formula  space group  functional  incompressibility [GPa]  expt.
Pb₇Sb₂F₂₀  Imm2  r2SCAN+rVV10  56  -
Rh₆Sn₅Bi  P3  DFT (r2SCAN)  144  -
LiNbO3  Pca21  DFT (r2SCAN)  109  LiNbO3 (R3c): bulk modulus = 112 GPa
Tl₂PdAs₄Se₈  Cm  r2SCAN+rVV10  24  -
Li₃NiIr₅Zn  Cm  DFT (PBEsol)  182  -
LiSmBi2  P4/nmm  DFT (r2SCAN)  46  -
Na₆ZnO₄  P6₃mc  DFT (r2SCAN)  62  -
Rb₇NbBi₂Sb₂  P2₁  r2SCAN+rVV10  14  -
Ni₃PtSi₄  P2₁/m  DFT (r2SCAN)  184  -
Cd3Ga2As2Se2S  Imm2  DFT (r2SCAN)  60  -
Na₄TeI₂  I4/mmm  r2SCAN+rVV10  15  -
Sc₂ZrN₃  P6₃/mmc  DFT (r2SCAN)  228  -
CuAl2-type FeSn₂  -  DFT (r2SCAN)  81  -
BiSb₇O₁₉  Pc  DFT (r2SCAN)  137  -
TaNb₅AlSn  Pmm2  DFT (r2SCAN)  171  -
LaTi(BO3)2  P21/m  r2SCAN+U  149  -